{"compound": "SnGeCSi5", "space_group": "P222", "method": "PET-OMAD-S (machine-learned potential)", "transverse speed of sound in a polycrystal [km/s]": 3.281, "elastic Debye temperature [K]": 410.7}
{"compound": "Co₂ZnAl₃", "space_group": "P4/mmm", "system": "(101) face, 10.9 Å film", "method": "DFT-HSE06", "remark": "doubtful", "work function [eV]": 4.05}
{"compound": "SrCa₃Ir₂Rh₆", "space_group": "R3m", "method": "DFT-r2SCAN", "volume [Å³/atom]": 18.1}
{"compound": "ZrTa5Mo6", "space_group": "C2/m", "system": "neutral Ta-on-Mo antisite (14-fold site), 24-atom cell", "method": "DFT-r2SCAN", "density of states within about 0.4 eV of the Fermi level [states/eV per atom]": 0.907}
{"compound": "Mn₁₆SiGe", "space_group": "C2/m", "method": "SevenNet-l3i5 (machine-learned potential)", "bulk modulus [GPa]": 185}
{"compound": "PbSn₄S₅", "space_group": "I4", "system": "(100) face, 18.3 Å film", "method": "DFT-HSE06", "surface energy [J/m2]": -0.13}
{"compound": "BaCo₂Ga₅", "space_group": "Immm", "method": "PET-OMat-S (machine-learned potential)", "formation energy [eV/atom]": -0.31}
{"compound": "Ag₂InSe₂S", "space_group": "Cc", "system": "(010) face, 18.7 Å film", "method": "DFT-r2SCAN", "surface energy [J/m2]": 0.41}
{"compound": "Nb₂Ir₃Co₃", "space_group": "Amm2", "method": "DFT-PBEsol", "density of states within about 0.4 eV of the Fermi level [states/eV per atom]": 0.839, "spin polarisation near the Fermi level [%]": -1.38, "largest spin moment on one atom [μB]": 0.097}
{"compound": "InGa₂N₂As", "space_group": "P3m1", "system": "neutral arsenic-on-indium antisite (site 1 of 2), 48-atom cell", "method": "HISS", "remark": "doubtful", "net spin moment of the cell [μB]": 0.500, "largest spin moment on one atom [μB]": 0.046}
{"compound": "HfZr₂S₂Te₄", "space_group": "Cm", "method": "optPBE-vdW", "density of states within about 0.4 eV of the Fermi level [states/eV per atom]": 0.285}
{"compound": "MoVS₃Se", "space_group": "P1", "system": "tantalum at the molybdenum position (next to 4 S and 2 Se), 1 in 4", "method": "SevenNet-l3i5 (machine-learned potential)", "remark": "doubtful: it includes the strain energy of another functional's geometry", "substitution energy [eV]": -0.41}
{"compound": "CrMoCN", "space_group": "P3̄m1", "method": "PBEsol+DMFT", "largest lasting moment of a d shell in the paramagnet [μB]": 0.098, "largest instantaneous moment of a d shell [μB]": 1.874}
{"compound": "δ-Al₃Ni₂", "system": "iron at the nickel position, 1 in 18", "method": "mBEEF", "remark": "doubtful: it includes the strain energy of another functional's geometry", "substitution energy [eV]": 1.45}
{"compound": "RbAgPtF₆", "space_group": "P312", "system": "neutral interstitial silver, 27-atom cell, from the pure elements", "method": "MACE-MPA-0+D3(BJ) (machine-learned potential)", "formation energy [eV]": 1.14}
{"compound": "SnSi₄", "space_group": "Imm2", "system": "lead at the tin position, 1 in 10", "method": "r2SCAN+rVV10", "theoretical gap between filled and empty levels [eV]": 0.129}
{"compound": "Sr9Sn3O2", "space_group": "P-3m1", "system": "Ca substituting for Sr (14-fold site), 11.1% Ca", "method": "B3LYP", "theoretical widest gap near the Fermi level [eV]": 0.822, "theoretical gap between filled and empty levels [eV]": 0.822}
{"compound": "PtNi₂Si₃", "space_group": "R3m", "system": "(112̄0) face, 7.4 Å film", "method": "r2SCAN+rVV10", "density of states within about 0.2 eV of the Fermi level [states/eV per atom]": 0.379}
{"compound": "Sc₂Se", "space_group": "Pnma", "system": "(100) face, 14.4 Å film", "method": "HSE12", "theoretical band gap [eV]": 0.00}
{"compound": "W₃MoS₃Se₅", "space_group": "Pm", "system": "iron at the molybdenum position, 1 in 4", "method": "r2SCAN+rVV10", "net spin moment of the cell [μB]": 2, "largest spin moment on one atom [μB]": 1.802}
{"compound": "CuI₃", "space_group": "P1̄", "system": "neutral iodine-on-copper antisite, 32-atom cell", "method": "DFT-HSE06", "density of states within about 0.4 eV of the Fermi level [states/eV per atom]": 0.345}
{"compound": "Cu₂CdGeSSe₃", "space_group": "Cm", "system": "(010) face, 12.0 Å film", "method": "HSEsol", "theoretical band gap [eV]": 1.58}
{"compound": "VMo₂S₄", "space_group": "P1̄", "system": "titanium at the vanadium position, 1 in 4", "method": "DFT-HSE06", "remark": "doubtful: the cells may differ in a second way, such as a distortion that only some of them made, so their differences needn't come from the stated change", "density of states within about 0.4 eV of the Fermi level [states/eV per atom]": 0.014}
{"compound": "VCo₃", "space_group": "P6₃/mmc", "system": "(0001) face, 6.0 Å film", "method": "MACE-MPA-0 (machine-learned potential)", "surface energy [J/m2]": 2.35}
{"compound": "Hf₂ZrPd₉", "space_group": "P4/mmm", "system": "neutral palladium vacancy (site 2 of 4), 24-atom cell, from the pure elements", "method": "SOGGA", "remark": "doubtful: it includes the strain energy of another functional's geometry", "formation energy [eV]": 2.82}
{"compound": "BaFeO₆I", "space_group": "P312", "system": "(112̄0) face, 5.2 Å film", "method": "r2SCAN+rVV10", "remark": "not the ground state", "magnetic moment [μB/atom]": 0.33}
{"compound": "ScTiNi₂", "space_group": "P4/mmm", "system": "platinum at the nickel position, 6.25% Pt", "method": "DFT-r2SCAN", "lattice constant a [Å]": 3.040, "lattice constant c [Å]": 6.371, "mean distance from the doped site to its 13 nearest neighbours [Å]": 2.845, "change in volume per atom [%]": 1.030}
{"compound": "YNbAsO", "space_group": "P4/nmm", "method": "DFT (LDA)", "density of states within about 0.4 eV of the Fermi level [states/eV per atom]": 0.423}
{"compound": "Hg₃STe₂", "space_group": "Cmc2₁", "system": "(010) face, 7.7 Å film", "method": "DFT-PBEsol", "electron affinity [eV]": 4.39}
{"compound": "CaAu₆Ga₂", "space_group": "P3̄1m", "system": "neutral calcium-on-gallium antisite, 27-atom cell, from the pure elements", "method": "DFT-PBEsol", "formation energy [eV]": -0.57}
{"compound": "Rh₂NiIn₃", "space_group": "P3̄m1", "method": "DFT-r2SCAN", "density of states within about 0.4 eV of the Fermi level [states/eV per atom]": 0.530}
{"compound": "FeSb₂O₆", "space_group": "P4₂/mnm", "system": "(100) face, 7.0 Å film", "method": "DFT-r2SCAN", "mean distance to the nearest neighbour [Å]": 1.959, "distance between the film's outermost nuclei [Å]": 6.631, "shortest distance between two atoms [Å]": 1.896}